Computed values

We ran GGA-PBE on HgMg3S4 [Cm] and found that its calculated density is 3.479 g/cc, its average nearest-neighbor distance is 2.480 Å, its lattice constant a is 15.00 Å, its lattice parameter b is 4.101 Å, its unit cell dimension c is 7.064 Å and its ∠(a, c) of the conventional cell is 118.0 degrees.
We ran GGA-PBEsol on IrCu [R-3m] (started as C2/m) and found that its calculated density is 16.38 g/cc, its average nearest-neighbor distance is 2.613 Å, its lattice constant a is 2.661 Å, its unit cell dimension c is 12.68 Å and its shortest Ir nearest-neighbor distance is 2.613 Å.
We ran GGA-PBEsol on orthorhombic Cr1 Mn2 [Fmmm] and found that its calculated density is 8.357 g/cc, its average nearest-neighbor distance is 2.398 Å, its lattice constant a is 2.788 Å, its lattice parameter b is 3.938 Å, its unit cell dimension c is 11.72 Å and its avg. NN distance at the Mn site (8 neighbors) is 2.406 Å.
We ran GGA-PBEsol on cubic Al1 Fe1 [Pm-3m] (uniaxial strain ∥ [001]: -1%) and found that its calculated density is 5.986 g/cc, its average nearest-neighbor distance is 2.462 Å, its shortest Al–neighbor distance in the first coordination shell is 2.462 Å, its maximum first-shell bond length around aluminum is 2.462 Å and its mean ε_trans is 0.341 %. As measured, unstrained Al1 Fe1 (Pm-3m) has a density of 5.56 g/cm³.